| Compound | Case | Functional | Remark | NH2 binding energy (positive = bound) vs. the free radical, charge state 0 before and after [eV] | Binding energy (positive if bound) relative to a free NH2 radical, Fermi level at mid-gap of In0.5Ga0.5As [eV] | Binding energy (positive if bound) relative to a free NH2 radical, Fermi level at the CBM of In0.5Ga0.5As [eV] |
|---|---|---|---|---|---|---|
| an As dangling bond (backed by one As, one Ga and one In) with added NH2 near the interface of Al2O3 on As-terminated In0.5Ga0.5As(001) | 1.3 Å into the In0.5Ga0.5As from interface 2, the lower As-terminated (001) face of In0.5Ga0.5As against Al2O3 | HISS | one site in one model; the site was built around H, so may be tight; a lower structure may be missing; the passivant also bonds to other atoms; its depth differs with its charge; not checked against measurements | 2.90 | 2.44 | 2.02 |